Calculated properties

According to B2GP-PLYP-D3(BJ)//ωB97X-D3(BJ), the gas-phase dissociative ionization e⁻ + AlMe(NHtBu) → Al(NHtBu)⁺ + CH3 + 2 e⁻ (remark: not checked against measurements) has a thermochemical threshold energy at 0 K of 9.40 eV.
At the ωB97M-V without VV10//ωB97X-D3(BJ) level, gaseous Ta(NEt2)3 (name: tris(diethylamido)tantalum) shows a dipole moment of 0.24 D.
Measurements on CuSn (P63/mmc) find a = 4.2, c = 5.1 Å (NiAs type (B8)). According to r2SCAN, NiAs-type CuSn has a lattice constant a of 4.137 Å and a lattice constant c of 5.016 Å.
At the HSE06-D3(BJ)//r2SCAN+rVV10 level, the reaction Sc(Me2amd)2* + F* → Sc vacancy + ScF(Me2amd)2(g) (Me2amd = N,N'-dimethylacetamidinate) at a top Sc atom (originally bonded to 5 F) on ScF3(100) at its fivefold site (1.62 nm² cell) (remark: not checked against measurements; a state may be metastable; crowded by its periodic images; the vacancy's form may be peculiar to r2SCAN+rVV10) shows a desorption energy of the etch product of 4.90 eV.
According to optB88-vdW//rev-vdW-DF2, an adsorbed H atom on the Al-terminated RuAl(100) surface precovered with 22.3 Ru atoms/nm² (supercell area of 1.07 nm²) (remark: the same calculation in rev-vdW-DF2 missed its lab check on clean surfaces; the surface itself rearranges; the layer rearranges into a lower form than its reference; the layer is metastable) has a formation energy (against H2(g)) of -1.08 eV and a change in adsorption energy from the clean surface (positive if weaker) of -0.83 eV.
According to r2SCAN, an O atom (bonded to 3 In at 2.05 to 2.20 Å) in amorphous In-Zn oxide (In:Zn = 1:1) (defect-free, quenched sample 2) (remark: such values missed their lab check; a learned potential made the glass) has a quadrupole coupling C_Q of ¹⁷O of 3.94 MHz and a field-gradient asymmetry η of 0.69.
At the r2SCAN molecular dynamics level, one impact of a neutral 42 eV Ar atom on graphite(0001) (incident along the normal, aimed at a point 0.1 Å from the highest C atom, on a line that passes 0.10 Å from C at the top and 1.36 Å from C at the top, slab at 0 K) (remark: not checked against measurements; one trajectory, not a mean) shows a number of the slab's bonds left broken of 0.00.
According to LAK on r2SCAN geometries, an O atom (bonded to 2 Ga and 1 Zn; 3.32 Å from the defect) at an O vacancy (charge +2; the missing O was bonded to 2 In and 1 Zn; nearest metals In at 2.0 Å, In at 2.1 Å, Zn at 2.3 Å, Ga at 3.1 Å and Zn at 3.2 Å) in a-InGaZnO<sub>4</sub> at a low density of 5.24 g/cm³ (remark: such values missed their lab check; a learned potential made the glass; includes a lasting rearrangement of the glass) has a quadrupole coupling C_Q of ¹⁷O of 4.43 MHz.
According to B3LYP-D4/C-PCM with no outer waters, aqueous [Ga(C3H6NO2)(H2O)4]²⁺ (octahedral, singlet, ligand bound by 1 amine N and 1 carboxyl O; ligand, in any protonation state: L-alaninate) has a highest harmonic wavenumber of 3793 cm-1.
According to LAK ΔSCF on r2SCAN geometries, an In atom (with a share of the trapped electrons; neighbours O at 2.04, 2.17, 2.28 and 2.33 Å; nearest metal In at 2.77 Å; 4.16 Å from the defect) at interstitial H (charge -1; as a hydroxyl; nearest metals Ga at 2.5 Å, Zn at 2.7 Å, In at 2.8 Å, Ga at 3.4 Å and Zn at 3.6 Å) in amorphous In-Ga-Zn oxide (In:Ga:Zn = 1:1:4) (remark: not checked against measurements; a learned potential made the glass; metals trap two of the electrons, and in HSE06 such forms are almost never as stable as charge +1; includes a lasting rearrangement of the glass; without the cell's charged background, about 0.2 eV higher per unit of positive charge) has a core-level In 3d binding-energy shift (relative to its element's mean in the defect-free film) of -0.74 eV.
According to r2SCAN+rVV10, a Cu adatom on Pt(111) (remark: this method missed its lab check on metal adatoms; the program warned about an electronic state) has an adsorption energy from the free atom (negative if bound) of -3.730 eV.
At the HSE06 level, a Ti vacancy in a stack of monoclinic ZrO2(010) between TiN(001) electrodes with 5.5 more O per nm² (in the interfacial atomic layer of the electrode at interface 1, 5 N and 1 O nearest neighbours, areal density 9.2×10¹³ cm⁻²) (remark: one site in one model; a hybrid's energy for a metal is a doubtful reference; not checked against measurements) shows a formation energy at the electrode's Fermi level (against hcp Ti) of 4.29 eV.